With HSE06 hybrid DFT, we obtain for the (Cu$_{i}$ + Lu$_{Hf}$) complex in monoclinic hafnia (charge -1, spin 1/2, about C1 symmetry, nucleus: Hf with 7 O at 2.08 to 2.30 Å and 1 Cu at 2.59 Å, 2.59 Å from the atom with the most spin) (remark: hardly checked against measurements for such a metal; this charge is never the stable one; the orbital term is left out, and may be large; the isotropic part lacks core polarization) a principal component of A(¹⁷⁷Hf) with the smallest absolute value of 21.7 MHz, a principal component of A(¹⁷⁷Hf) with the second-largest magnitude of 25.6 MHz and a principal component of A(¹⁷⁷Hf) with the largest absolute value of 49.3 MHz.
Calculations on a Ta$_{Hf}$ center in ordered Hf$_{0.5}$Zr$_{0.5}$O$_2$ [Pc] (polar orthorhombic phase, Hf and Zr in alternate (001) planes, charge -2, spin 1/2, about C1 symmetry, nucleus: Hf with 7 O at 2.06 to 2.44 Å, 3.13 Å from the atom with the most spin) with HSE06 hybrid DFT (remark: hardly checked against measurements for such a metal; this charge is never the stable one; the isotropic part lacks core polarization) yield a principal component of A(¹⁷⁷Hf) with the smallest absolute value of 17.0 MHz, a principal component of A(¹⁷⁷Hf) with the second-largest magnitude of 20.1 MHz and a principal component of A(¹⁷⁷Hf) with the largest absolute value of 29.9 MHz.
With HSE06 hybrid DFT, we obtain for the (V$_{O}$ + Ti$_{Hf}$) complex in zircon-type hafnium orthosilicate (charge -1, spin 1/2, about Cs symmetry, nucleus: Hf with 7 O at 2.09 to 2.27 Å, 3.63 Å from the atom with the most spin) (remark: hardly checked against measurements for such a metal; the isotropic part lacks core polarization) a principal component of A(¹⁷⁷Hf) with the smallest absolute value of -1.54 MHz, a principal component of A(¹⁷⁷Hf) with the second-largest magnitude of -1.60 MHz and a principal component of A(¹⁷⁷Hf) with the largest absolute value of -1.82 MHz.